Q: What does r²SCAN give for GaN (P63mc) with As on 6.25% of the N sites (2.7×10²¹ cm⁻³) (periodic array of neutral dopants, at the undoped r2SCAN lattice, no spin-orbit coupling) (remark: not checked against measurements)?
A: The folding-corrected conduction band slope dE/dk relative to the undoped band's, at the energy one electron per dopant would fill up to is 0.99, the unfolded conduction band (CB) weight at the Fermi level for an electron density equal to the dopant density is 74 %, the proportion of conduction-band wavefunction weight on As sites at E$_F$ assuming one electron per dopant is 0.6 % and the projected weight of the undoped conduction band on the atom to be replaced, at the level one electron per dopant would reach is 4.1 %.

Q: What does r²SCAN+rVV10//rev-vdW-DF2 give for BH$_3$ on (CH$_3$)$_3$CN-precovered Mo(321) (3.0 (CH$_3$)$_3$CN/nm²) (cell cross-section 1.67 nm^2) (remark: the same calculation in rev-vdW-DF2 missed its lab check on clean surfaces; the layer rearranges into a lower form than its reference; the search may have missed a lower arrangement of the layer)?
A: The energy of adsorption (negative = exothermic) is -3.37 eV.

Task: estimate the r²SCAN on HSE06 geometries result for the point defect Cu$_{\mathrm{Ge}}$ in argutite (GeO$_2$) (charge +1, spin 2, about C2v symmetry, nucleus: O with 3 Ge at 1.89 to 1.90 Å, 3.43 Å from the atom with the most spin, mean of 4 alike) (remark: not a gapped ground state in this method; in a test radical the isotropic part was over 25% off the all-electron value).
Answer: ¹⁷O A$_{iso}$ -1.03 MHz and anisotropic ¹⁷O hyperfine coupling constant b (A∥ = a + 2b) -1.93 MHz

Q: What does r²SCAN+rVV10 give for OH on MgO(111) after fluorination, bearing 13.1 bridging F per square nanometre (not dissociated, surface concentration 1.09E14 cm-2)?
A: The net Bader charge of the adsorbate is -0.01 e, the adsorption-induced vacuum level shift is 0.31 eV and the absolute Hirshfeld spin moment of the adsorbate is 0.98 Bohr magnetons.